| crystal | symmetry | method | remark | ΔE_f [eV atom⁻¹] | measured |
|---|---|---|---|---|---|
| rhombohedral Sb2Se3 | - | HSE06 | doubtful: it includes the strain energy of another functional's geometry | -0.2 | Sb2Se3 (orthorhombic, Pnma): formation enthalpy -127.6 kJ/mol (298 K) |
| NaAgTlPO4 | I-4, no. 82 | r2SCAN+D3(BJ) | doubtful: it includes the strain energy of another functional's geometry | -1.7 | - |
| Mg3FeO4 | Cmmm, no. 65 | r2SCAN+rVV10 | not the ground state | -2.6 | - |
| CuInSnTe4 | I-4 | r2SCAN | - | -0.3 | - |
| InGaAlSe3 | Cm | vdW-DF3-opt2 | doubtful: it includes the strain energy of another functional's geometry | -0.6 | - |
| Ag3TiF7 | Cm | PBEsol | - | -2.0 | - |
| Ge2Sn2S3Te | Cm | PBEsol | - | -0.3 | - |
| FrKAlAgCl6 | F-43m, no. 216 | SCAN | - | -1.8 | - |
| Sb3AlN2As2 | P3m1 | MACE-MPA-0 (machine-learned potential) | - | 0.0 | - |
| CsBrF2 | R-3m, no. 166 | r2SCAN | - | -1.9 | - |
| In2AlAs3 | I4/mmm, no. 139 | PET-MAD-S 1.6 (machine-learned potential) | - | -0.2 | - |
| Ba3MoO6 | C2/m, no. 12 | r2SCAN | doubtful: it includes the strain energy of another functional's geometry | -2.8 | - |